First-principles data

When Ca2La4CoNi3 (Cm) (-2% biaxial strain in the (001) plane) is calculated with PBEsol, the density of states within about 0.2 eV of the Fermi energy is 0.837 states/eV per atom, the total energy per atom referenced to zero strain is 5.500 meV/atom and the mean in-plane stress σ$_∥$ (positive = tensile) is -1.787 GPa.
We ran HSE12 on orthorhombic InGa$_2$Ge (Pmmm) (remark: doubtful: the k-mesh, or the interpolation on it, may be too coarse) and found that its density of states within about 0.2 eV of the Fermi energy is 0.373 states/eV per atom and its avg. Fermi velocity v$_F$ is 9.338 10⁵ m/s.
When tetragonal LaZn$_3$Si (I4mm) (cell parameters taken from LaZn$_3$Al) is calculated with HISS+SOC, the density of states within about 0.2 eV of the Fermi energy is 0.242 states/eV per atom.
When monoclinic Cu$_2$CdPbSTe$_3$ (Cm) is calculated with rSCAN, the density of states within about 0.2 eV of the Fermi energy is 0.226 states/eV per atom.
We ran optB88-vdW on HfTi2PtAu2Al3 (Amm2) and found that its density of states within about 0.2 eV of the Fermi energy is 0.479 states/eV per atom.
When rhombohedral RbCO$_3$ (R$\bar{3}$c) (cell parameters taken from CsCO$_3$) is calculated with LAK (remark: doubtful: the average over energy may be far from the value at the Fermi level itself, and can even change the other way), the density of states within about 0.2 eV of the Fermi energy is 1.115 states/eV per atom.
When tetragonal AuInGa$_2$ (P4/mmm) is calculated with HSE06, the density of states within about 0.2 eV of the Fermi energy is 0.278 states/eV per atom, the shear modulus (VRH average) is 5.57 GPa, the Young's modulus (Voigt–Reuss–Hill average) is 16.15 GPa, the second-order elastic constant C$_{11}$ is 66.59 GPa, the second-order elastic constant C$_{12}$ is 53.06 GPa and the second-order elastic constant C$_{13}$ is 40.82 GPa.
We ran r²SCAN on VNi5 (C2/m) and found that its density of states within about 0.2 eV of the Fermi energy is 0.998 states/eV per atom.
We ran PBEsol on rhombohedral Ti$_3$Co$_4$Zn (R$\bar{3}$m) and found that its density of states within about 0.2 eV of the Fermi energy is 0.661 states/eV per atom, its spin polarization near the Fermi level is 39.16 %, its shear modulus (VRH average) is 71.99 GPa, its Young's modulus (Voigt–Reuss–Hill average) is 191.5 GPa, its second-order elastic constant C$_{11}$ is 298.4 GPa and its second-order elastic constant C$_{12}$ is 141.3 GPa.
We ran LDA (VWN) on Ti3In (I4/mmm) (+2% uniaxial strain along [001]) and found that its density of states within about 0.2 eV of the Fermi energy is 1.021 states/eV per atom and its avg. Fermi velocity v$_F$ is 2.355 10⁵ m/s.
When tetragonal MoPt$_6$Zn (P4/mmm) is calculated with r2SCAN+rVV10, the density of states within about 0.2 eV of the Fermi energy is 0.636 states/eV per atom.
When orthorhombic Cu$_2$GeTe$_3$ (Imm2) ((010) biaxial strain, ε = -2%) is calculated with LDA, the density of states within about 0.2 eV of the Fermi energy is 0.169 states/eV per atom.
We ran r²SCAN on Sr5Mg (P-6m2) and found that its density of states within about 0.2 eV of the Fermi energy is 1.320 states/eV per atom, its ħω_p (directional average) is 2.396 eV, its free-carrier plasma energy in the ab plane is 2.267 eV, its c-axis unscreened plasma energy is 2.634 eV, its ρ × λ (directional average) is 26.85 10⁻¹⁶ Ω m² and its bulk resistivity × MFP, basal plane is 29.45 10⁻¹⁶ Ω m².
We ran r²SCAN on orthorhombic ZrGe (Cmcm) ((001) biaxial strain, ε = +3%) and found that its density of states within about 0.2 eV of the Fermi energy is 0.344 states/eV per atom, its avg. Fermi velocity v$_F$ is 4.338 10⁵ m/s, its total energy per atom referenced to zero strain is 23.22 meV/atom and its mean in-plane stress σ$_∥$ (positive = tensile) is 6.314 GPa.
When orthorhombic TaNi$_2$Cu (Pmmm) (cell parameters taken from TaPt$_2$Cu) is calculated with LDA, the density of states within about 0.2 eV of the Fermi energy is 0.877 states/eV per atom and the avg. Fermi velocity v$_F$ is 3.181 10⁵ m/s.
When hexagonal RbBC (P6$_3$/mmc) is calculated with vdW-DF3-opt1, the density of states within about 0.2 eV of the Fermi energy is 0.071 states/eV per atom.
We ran r2SCAN+D3(BJ) on Nb3S5Te (Cm) and found that its density of states within about 0.2 eV of the Fermi energy is 0.915 states/eV per atom, its shear modulus (VRH average) is 27.26 GPa, its Young's modulus (Voigt–Reuss–Hill average) is 68.35 GPa and its Poisson's ratio (Hill) is 0.254.
When orthorhombic Sn$_2$Ge$_3$ (Imma) is calculated with AM05, the density of states within about 0.2 eV of the Fermi energy is 0.091 states/eV per atom.
When orthorhombic WAlO$_4$ (Cmmm) ((001) biaxial strain, ε = +1%) is calculated with PBEsol, the density of states within about 0.2 eV of the Fermi energy is 0.222 states/eV per atom, the total energy per atom referenced to zero strain is 3.132 meV/atom and the mean in-plane stress σ$_∥$ (positive = tensile) is 4.979 GPa.
When tetragonal YHfAu$_4$ (P4/mmm) is calculated with rev-vdW-DF2, the density of states within about 0.2 eV of the Fermi energy is 0.332 states/eV per atom.
When cubic SrMg$_5$ (F$\bar{4}$3m) is calculated with HSE06, the density of states within about 0.2 eV of the Fermi energy is 0.581 states/eV per atom.
When monoclinic Zr$_2$SSe$_2$Te (Pm) (+0.8% uniaxial strain parallel to [001]) is calculated with BEEF-vdW, the density of states within about 0.2 eV of the Fermi energy is 0.102 states/eV per atom, the total energy per atom referenced to zero strain is 0.458 meV/atom and the σ$_{uniaxial}$ (tensile > 0) is 0.669 GPa.
When orthorhombic NbTaCo (Imma) is calculated with LDA, the density of states within about 0.2 eV of the Fermi energy is 1.290 states/eV per atom.
When cubic TiPd$_7$ (Fm$\bar{3}$m) is calculated with r2SCAN+rVV10, the density of states within about 0.2 eV of the Fermi energy is 1.028 states/eV per atom.